ScMnGe(001) surface (space group P4/nmm), 20.2-Å-thick slab / r2SCAN (remark: doubtful) / E$_{vac}$ − E$_F$ 2.9 eV
PtPd (space group P-6m2), (11-20) surface, 12.2 Å film / HSE06 / E$_{vac}$ − E$_F$ 5.0 eV
YAu(100) surface (space group Cmcm), 7.4-Å-thick slab / PBEsol / E$_{vac}$ − E$_F$ 3.3 eV
RhGe4 (space group P3121), (10-10) surface, 8.9 Å film / HSE06 / E$_{vac}$ − E$_F$ 4.5 eV
Au$_2$Ag$_3$Zn$_6$, (001)-oriented film, with a thickness of about 10 Å, orientation given in the ordered crystal's own axes / PBEsol+D3(BJ) / E$_{vac}$ − E$_F$ 4.6 eV
MgNi$_5$, (010)-oriented film, around 11 Å in thickness / mBEEF (remark: doubtful) / E$_{vac}$ − E$_F$ 4.6 eV
Ti$_6$RuFe, (100)-oriented film, thickness ≈ 11 Å, indexed as {110} in the underlying tetragonal cell, Co substituted for the outermost Fe / HSE06 / E$_{vac}$ − E$_F$ 4.1 eV
NiAs-type NbS (space group P63/mmc), (10-10) surface, 14.1 Å film / PBEsol / E$_{vac}$ − E$_F$ 4.3 eV